Computed values

[r²SCAN+rVV10] α-cristobalite SiO2(101) slab with a surface Cl density of 4.9 atoms/nm², Ga atom (in C2H6Ga; bonded to 2 C, and to Cl of the surface) of reacted GaMe3 (split into C2H6ClGa (with Cl from the slab, with no bond to the surface) and CH3 (on Si)), adsorbed at an areal density of 0.61/nm² (remark: other products may be lower): bond length Ga-C = 1.94 Å, bond length Ga-Cl (to the surface) = 2.19 Å, height above the adsorbate-free surface's top heavy atom = 1.8 Å